Calculated properties

Formula & Space group & System & Theory & Remark & Result \\
\hline
TaRuPd2 & P4/mmm & Hf substituting for Ta, 1 in 8 & optB88-vdW & - & N(E) within ~0.4 eV of EF 0.704 states/eV per atom \\
A15 Cr3Rh & Pm-3n, No. 223 & copper substituting for rhodium, substituted fraction x = 1/8 & r²SCAN-L & - & N(E) within ~0.4 eV of EF 1.384 states/eV per atom \\
Cu3AsS4 & I-42m & Se substituting for Cu (site 1 of 2), 1 in 12 & HSE06 & doubtful: a missing or small moment may come from starting with too little spin, or none & N(E) within ~0.4 eV of EF 0.110 states/eV per atom \\
Si2Te3 (silicon telluride) & - & neutral tellurium antisite on the silicon site (4-fold site) in a sheet, supercell size: 30 atoms & r²SCAN & - & N(E) within ~0.4 eV of EF 0.306 states/eV per atom \\
Ti3WSi8 & C222, No. 21 & - & SOGGA & - & N(E) within ~0.4 eV of EF 0.342 states/eV per atom \\
cubic FeV2O4 & - & manganese substituting for vanadium, substituted fraction x = 1/8 & PBEsol & - & N(E) within ~0.4 eV of EF 0.719 states/eV per atom; spin polarization P close to the Fermi level 83.74 %; net spin magnetic moment per cell 1.868 μ_B; highest spin magnetic moment among all atomic sites 3.765 μ_B \\
Ti3Co2Pd2As4 & Pm, No. 6 & neutral palladium vacancy (10-fold site), supercell size: 33 atoms & r²SCAN & - & N(E) within ~0.4 eV of EF 0.645 states/eV per atom \\
Zr4TiC5 & C2/m & Na substituting for Zr (site 1 of 2), 1 in 12 & HSE12s & - & N(E) within ~0.4 eV of EF 0.262 states/eV per atom \\
Y5Zn2Bi & I4/mcm, No. 140 & - & BEEF-vdW & - & N(E) within ~0.4 eV of EF 0.989 states/eV per atom \\
Ag2GaGeTe4 & I-4, No. 82 & aluminum substituting for gallium, substituted fraction x = 1/4 & r²SCAN & - & N(E) within ~0.4 eV of EF 0.312 states/eV per atom \\
ScCoIn5 & P4/mmm, No. 123 & neutral indium vacancy (11-fold site), supercell size: 28 atoms & r²SCAN+rVV10 & - & N(E) within ~0.4 eV of EF 0.446 states/eV per atom \\
Mg15Si & P-6m2, No. 187 & neutral magnesium vacancy (site 5 of 5), supercell size: 48 atoms & LDA & - & N(E) within ~0.4 eV of EF 0.363 states/eV per atom \\
Pt5Cu7 & Cmmm, No. 65 & - & r²SCAN & - & N(E) within ~0.4 eV of EF 0.597 states/eV per atom \\
Ti6NbMoC4 & R3m, No. 160 & lead substituting for titanium (site 1 of 2), substituted fraction x = 1/12 & r²SCAN+SOC & - & N(E) within ~0.4 eV of EF 0.643 states/eV per atom \\
D024 TiPt3 & P6_3/mmc, No. 194 & silver substituting for platinum (site 2 of 2), substituted fraction x = 1/24 & r²SCAN & - & N(E) within ~0.4 eV of EF 0.536 states/eV per atom \\
La2Au3CuAl4 & P-4m2 & - & r²SCAN+SOC & - & N(E) within ~0.4 eV of EF 0.499 states/eV per atom \\